Computed values

We ran DFT-PBEsol on Pb on the Si site in beta-Si$_3$N$_4$ (neutral charge state) (remark: its small supercell probably lowers the symmetry) and found that its on-site force constant of Pb (softest direction) is 21.9 eV/Å², its on-site force constant of Pb (intermediate direction) is 26.9 eV/Å² and its on-site force constant of Pb (stiffest direction) is 31.8 eV/Å².